Calculated properties

Task: estimate the PBEsol + Boltzmann transport with a constant mean free path result for CsCl-type Mg0.5Hg0.5 (r2SCAN structure) (remark: not checked against measurements).
Answer: transverse ordinary magnetoresistance Δρ/ρ0 (three-axis mean, B × mean free path = 100 T·nm) 1.7 %, transverse ordinary magnetoresistance Δρ/ρ0 (three-axis mean, B × mean free path = 1000 T·nm) 35 %, longitudinal orbital MR (three-axis average, field × mean free path = 100 T nm) 0.97 % and longitudinal orbital MR (three-axis average, field × mean free path = 1000 T nm) 21 %

Task: estimate the r²SCAN+rVV10 result for a free-standing HfO2 slab (parent phase: polar orthorhombic Pca21, orientation: (101), cation layers: 8) (polar axis c, 1×2 cell, with 3 × (F⁻ added on the positive face and O replaced by F on the negative face) per 73 Å² cell) (remark: not checked against measurements).
Answer: avg. bond length (cation layer no. 1 from the +P surface) 2.055 Å, avg. bond length (cation layer no. 2 from the +P surface) 2.140 Å, avg. bond length (cation layer no. 3 from the +P surface) 2.135 Å, avg. bond length (cation layer no. 4 from the +P surface) 2.143 Å, avg. bond length (cation layer no. 5 from the +P surface) 2.130 Å and avg. bond length (cation layer no. 6 from the +P surface) 2.126 Å

Q: What does HSE06//r²SCAN+rVV10 give for initially clean α-MoO3(010) after 1:2 replacement of oxygen by fluorine (7.0 O nm⁻² replaced) (1.29 nm² cell) (remark: a rebuilt layer, which a real surface needn't reach; the slab may be too thin)?
A: The E_vac(modified) − E_vac(unmodified), each relative to the potential deep in the slab is -1.85 eV.

Q: What does harmonic transition-state theory on r²SCAN+rVV10//rev-vdW-DF2 give for the reaction Ta((CH3)3CNH)(NH)* → Ta((CH3)3CNH2)N* on N-terminated ε-TaN(10-11) (remark: the same calculation in rev-vdW-DF2 missed its lab check on barriers)?
A: The log10(kf/s⁻¹) at 200 °C is -5.1, the log10(kf/s⁻¹) at 300 °C is -1.9, the log10(kf/s⁻¹) at 400 °C is 0.3 and the 300 °C reverse rate constant, log10(k/s⁻¹) is 2.4.

Q: What does HISS give for a Ru_{i} center in α-aluminum(III) oxide (R-3c, No. 167) (net spin 0 μB at charge +2 and 1 μB at charge +1)?
A: The configuration coordinate displacement ΔQ for the +2/+1 transition is 1.59 amu^½ Å and the max. atomic displacement, +2/+1 is 0.19 Å.

Task: estimate the optB88-vdW//rev-vdW-DF2 result for the reaction Mo(N(CH3)2)4(g) + 8 N2O(g) → Mo(s) + 8 CO(g) + 12 H2(g) + 10 N2(g) (remark: this method missed its lab check, putting depositions too far uphill).
Answer: E_elec(products) − E_elec(reactants) -6.66 eV, ΔG_rxn (200 °C, each gas at 1 bar) -23.86 eV, ΔG_rxn (300 °C, each gas at 1 bar) -26.77 eV and ΔG_rxn (400 °C, each gas at 1 bar) -29.71 eV

Task: estimate the PBEsol on HSE06 geometries result for a Fe_{Ga} center in monoclinic indium gallium zinc oxide (P2/m, No. 10) (Ga and Zn ordered in rows, charge +1, spin 2, about Cs symmetry, nucleus: Ga with 5 O at 1.87 to 2.15 Å, 3.32 Å from the atom with the most spin, mean of 2 alike) (remark: the isotropic part lacks core polarization).
Answer: isotropic hf interaction constant a of ⁶⁹Ga 11.9 MHz and ⁶⁹Ga anisotropic hyperfine parameter b (A∥ = a + 2b) 1.05 MHz

Task: estimate the transition-state theory on optB88-vdW//r²SCAN+rVV10 result for the reaction HfCp(NMe2)3 → C11H22HfN3* + H* (by C-H scission; HfCp(NMe2)3 = (cyclopentadienyl)tris(dimethylamido)hafnium) at a full inhibitor layer of diethyl sulfide (bound by Et2S → C2H5S* + C2H5*; 2.7 per nm²) on clean W(110) surface (1.48 nm² cell, gas at 10 Pa) (remark: not checked against measurements; the inhibitors move aside, over an unknown barrier; with estimated vibrations).
Answer: Arrhenius activation energy of the reaction from the adsorbed state at 250 °C 1.44 eV, decadic logarithm of the rate coefficient in s⁻¹ for reaction out of the adsorbed state at 250 °C -5.7, lg(k_rev/s⁻¹), T = 250 °C 10.0 and log10 γ (γ = reaction probability per collision) at 250 °C -16.9

Q: What does ωB97M-V//ωB97X-D3(BJ) give for gaseous TeO2(OH)2 (name: dihydroxodioxotellurium)?
A: The O 2p character of the vertically ionized orbital is 97 % and the r_rms of the orbital vacated on vertical ionisation is 1.4 Å.

Q: What does HSE06 give for monoclinic ZrO2 of space group P21/c doped with Al (6.25% of cation sites) and Ce (3.12% of cation sites), compensated by vacancies on 1.56% of O sites (stress-free, one quasi-random Zr29Al2CeO63 cell)?
A: The average clamped static dielectric constant is 20.0, the minimum principal value of the static relative permittivity tensor at fixed strain is 17.4, the median principal value of the static relative permittivity tensor, constant strain is 21.2 and the largest principal static εr at constant strain is 21.4.

Q: What does r²SCAN+rVV10//rev-vdW-DF2 give for the SiI3N(C(CH3)(NCH3))(CH3) adsorbate on Ni–Si-terminated NiSi(111) (remark: the same calculation in rev-vdW-DF2 missed its lab check on binding energies; a lower, chelated state may have been missed; some starts fell apart, so it may be short-lived)?
A: The harmonic Gibbs free energy of adsorption at 10 Pa and 200 °C is 0.24 eV, the harmonic Gibbs free energy of adsorption at 10 Pa and 300 °C is 0.59 eV and the harmonic Gibbs free energy of adsorption at 10 Pa and 400 °C is 0.93 eV.

Task: estimate the HSE06-D3(BJ)//r²SCAN+rVV10 result for the etch step (*NH)(*O)SiF2 + HCl(g) → (*O)SiClF2···*NH2 (HCl adding across the Si-N back bond; once the site has reacted with 1 HF) on amorphous Si2N2O with NH2, OH and NH surface densities of 1.7, 3.4 and 3.4 nm⁻², respectively (at the Si that starts bonded to F at 1.58, F at 1.60, O at 1.62 and N at 1.68 Å, 1.18 nm² cell) (remark: r2SCAN+rVV10 missed its lab check on barriers; a higher saddle may lie on the way; a lower path may exist; its edge-sharing tetrahedra may be unusually reactive; one patch of a glass that a learned potential made; one site of one small amorphous model; other bonds change too; the saddle covers only a later part of the step; the saddle covers only part of the step; the surface is metastable, as it has a lower form).
Answer: energy barrier for the reverse reaction 0.20 eV

Task: estimate the CCSD(T)//ωB97X-D3(BJ) result for the gas-phase ion-pair formation e⁻ + AlMe2(O2CH) → AlMe(O2CH)⁺ + CH3⁻ + e⁻ (remark: not checked against measurements).
Answer: thermochemical threshold at 0 K 9.97 eV

Q: What does HSE06 at r²SCAN's lattice give for the Bi_{Si}-F_{i} associate in elemental silicon (charge 0, C3v symmetry, local vibrational mode: the only one, mainly a stretch of Si-F)?
A: The vibrational wavenumber in the harmonic approximation using a cell with 64 sites and a single k point is 577 cm^-1.

Task: estimate the ωB97M-V without VV10//ωB97X-D3(BJ) result for gaseous Cl2O (name: dichlorine monoxide) (remark: not checked against measurements).
Answer: orientationally averaged static electronic polarizability 5.61 Å3

Task: estimate the r²SCAN-D4//ωB97X-D3(BJ) result for the gas-phase dissociative electron attachment e⁻ + BHMeCl → BHCl⁻ + CH3 (remark: not checked against measurements).
Answer: thermochemical threshold at 0 K 3.75 eV

Task: estimate the RPBE result for Al substituting for Ti at the coincidence interface of C54 TiSi2(001) with Ta-terminated WC-type TaN(0001) (one solute atom per 1.38 nm², matched at 7:19 surface cells, rotated by 4.2°, TaN strained by -1.2% and -1.8%, with a the shortest axis and c the longest) (remark: the same calculation in r2SCAN missed its lab check; an idealized interface, with no sites tried inside the TaN; the conductor would break within itself first).
Answer: ΔW_sep per solute atom (Rice-Wang), solute on the TaN fracture surface, negative for embrittlement -0.14 eV

Q: What does rev-vdW-DF2 on r²SCAN+rVV10 geometries give for the reaction Si-O + HF → Si-F + H-O of one molecule with one Si-O bond in amorphous MgSiO3 network (at one 1.59 Å bond picked for a low transition state, with the attacked Si bonded to 4 O, and the leaving O to 1 Si and 2 Mg at angles of 90° and 135° to the bond) (remark: not checked against measurements; a learned potential made the glass; other bonds change too; the search is unsure in glasses with a metal; counted from a lower form of the glass)?
A: The pre-reactive complex energy relative to the separated reactants (free molecule and empty glass) is -0.95 eV.

Q: What does PBE0-D3(BJ)//ωB97X-D3(BJ) give for the gas-phase dissociation MoO2HCl → Mo(O)HCl + O (remark: not checked against measurements)?
A: The dissociation energy at 0 K is 6.07 eV.

Q: What does scalar-relativistic ωB97M-V give for the F–Hg pair (neutral atoms, isolated) (lowest electronic state found, relative to the separate atoms) (remark: not checked against measurements)?
A: The interaction potential at an internuclear distance of 1.2 Å is 30.29 eV, the interaction potential at an internuclear distance of 1.3 Å is 17.51 eV, the interaction potential at an internuclear distance of 1.4 Å is 9.527 eV, the interaction potential at an internuclear distance of 1.5 Å is 4.626 eV, the interaction potential at an internuclear distance of 1.6 Å is 1.680 eV and the interaction potential at an internuclear distance of 1.8 Å is -0.974 eV.

Task: estimate the r²SCAN ΔSCF on r²SCAN+rVV10 geometries result for an O atom (in C6H17HfN2O2; bonded to O and Hf) of the adsorbed product of the step O-Hf(NEtMe)3* + H2O2 → O-Hf(NEtMe)2(OOH)* + HNEtMe (earlier: Hf(NEtMe)4 binds at O-H and loses NEtMe as HNEtMe) on (101) face of alpha-cristobalite SiO2 carrying 4.9 hydroxyls per square nanometre as single silanols (coverage 0.61 per nm²) (remark: not checked against measurements; the product may have lower forms).
Answer: initial-state part of the O 1s shift (relative to O bonded to H and O in gaseous H2O2) -0.73 eV

Q: What does r²SCAN+rVV10 give for the reaction HfCp(NMe2)3 → C11H22HfN3* + H* (by C-H scission; HfCp(NMe2)3 = (cyclopentadienyl)tris(dimethylamido)hafnium) at a full inhibitor layer of benzaldehyde (bound by benzaldehyde → C7H5O* + ½ H2; 2.5 per nm²), less one molecule per cell, on clean Ru(0001) surface (1.57 nm² cell) (remark: an unconfirmed saddle)?
A: The reacting C-H distance at the transition state is 1.80 Å, the reacting H-Ru distance at the transition state is 1.85 Å and the reacting C-Ru distance at the transition state is 2.88 Å.

Task: estimate the harmonic transition-state theory on rev-vdW-DF2 result for the reaction Al(CH3)3* + TiI4* → Al(CH3)3I* + TiI3* on Al-terminated Al3Ti(110) (remark: this method missed its lab check on barriers; close to its periodic image, so may depend on the cell's size; the path may rise further; a much lower path may exist; only an estimate, as no saddle converged).
Answer: base-10 logarithm of the per-site forward rate constant in s⁻¹ at 200 °C and unit coverages -7.2, base-10 logarithm of the per-site forward rate constant in s⁻¹ at 300 °C and unit coverages -3.7, base-10 logarithm of the per-site forward rate constant in s⁻¹ at 400 °C and unit coverages -1.3 and log10 kb (s⁻¹ per site, unit coverages) at 300 °C -2.8

Task: estimate the LDA on r²SCAN geometries result for the intrinsic stacking fault on (111) in GaAs (F-43m) (under 3% compressive strain along the plane's normal, counting the work against that constant stress).
Answer: −eΔφ across the fault, going toward the cation face (φ = electrostatic potential) -0.008 eV